PdAu3In3Sn3 (P3m1, No. 156) by DFT-HSE06 (remark: doubtful) => near-Fermi-level density of states (DOS, window half-width ≈ 0.4 eV) 0.273 states/eV per atom
ZrTeS4, point defect Nb_Te in a sheet, 1 of 6 replaced by DFT (LDA) (remark: doubtful: it includes the strain energy of another functional's geometry) => energy of substitution -2.90 eV
SrTa2O6 (010) surface (C2/m, No. 12), film 7.7 angstroms in thickness by HSEsol => calculated lowest direct bandgap 5.246 eV; vs measured: bulk SrTa2O6 (orthorhombic, Pnma): band gap 4.4 eV
Au4Al3 (I4/mmm, No. 139), neutral point defect H_i, 35 atoms/cell by DFT-r2SCAN => maximum displacement of a host atom from its unrelaxed position 0.342 Å
Sc3PdAg3O8 (C2/m, No. 12), point defect Cd_Ag (site 2 of 2), 1 of 6 replaced by r²SCAN+D3(BJ) => net spin magnetization integrated over the cell 1 Bohr magnetons, largest local magnetic moment (spin contribution) 0.305 Bohr magnetons
NbFe4B2, (100) thin film, ≈8-Å-thick layer with the outermost Fe substituted by Co, indices in the ordered crystal's lattice basis by DFT-PBEsol => work function 4.78 eV
LiCdTi2Al2Ga2 (Fmm2, No. 42) by r²SCAN-L (remark: doubtful: it includes the strain energy of another functional's geometry) => E_form -0.28 eV atom⁻¹
Y2Sc2AlN5 (100) surface (C2/m, No. 12), film 14.1 angstroms in thickness by HSE12s => calculated band gap 0.21 eV
Fe3Ir (100) surface (Pmmn, No. 59), film 6.0 angstroms in thickness by DFT-r2SCAN => spin polarization ratio near the Fermi energy -51.19 %, largest local magnetic moment (spin contribution) 3.197 Bohr magnetons
ZnAlSbTe (R3m), (11-20) surface, 4.3 Å film by LAK => electron affinity 3.28 eV
rock-salt ScSe, point defect Ta_Sc, 1 of 16 replaced by DFT-PBEsol => near-Fermi-level density of states (DOS, window half-width ≈ 0.4 eV) 0.616 states/eV per atom
anti-NiAs-type NbN, point defect W_Nb, 1 of 18 replaced by BLYP (remark: doubtful: it includes the strain energy of another functional's geometry) => energy of substitution 2.05 eV